Simulation summary

We ran transition-state theory on ωB97M-V//r2SCAN+rVV10 on dichlorobis(cyclopentadienyl)hafnium adsorbed on β-phase Si₃N₄(0001) covered by 6.0 OH and 6.0 NH per nm² (1.50 nm² surface unit cell) (remark: not checked against measurements; the slab has a lower form) and found that its Arrhenius activation energy for molecular desorption (250 °C) is 0.79 eV, its base-10 logarithm of the rate constant for desorption of the intact molecule in s⁻¹ at 150 °C is 8.3, its base-10 logarithm of the rate constant for desorption of the intact molecule in s⁻¹ at 250 °C is 10.2, its base-10 logarithm of the rate constant for desorption of the intact molecule in s⁻¹ at 350 °C is 11.4 and its base-10 logarithm of the rate constant for desorption of the intact molecule in s⁻¹ at 450 °C is 12.2.
When dichlorobis(cyclopentadienyl)hafnium adsorbed on a full inhibitor layer of acetylacetone (enol) (bound by Hacac + OH* → C5H7O2* + H2O; 3.3 per nm²), less one molecule per cell, on amorphous HfO₂ with 6.7 OH/nm² (1.19 nm² surface unit cell) is calculated with HSE06-D3(BJ)//r2SCAN+rVV10 (remark: not checked against measurements; one patch of a glass that a learned potential made), the adsorption energy for molecular (undissociated) adsorption, negative if favourable is -0.76 eV.